InGaZnO₄ in the amorphous state, Ga atom (bonded to 4 O; 3.30 Å from the defect) at an O vacancy (charge +2; the missing O was bonded to 2 In and 1 Ga; nearest metals Ga at 2.1 Å, In at 2.5 Å, In at 2.5 Å, Ga at 2.6 Å and Ga at 3.3 Å)
functional: r2SCAN
remark: such values missed their lab check; a learned potential made the glass
NQCC C_Q for Ga-71: -20.5 MHz
electric field gradient asymmetry parameter: 0.35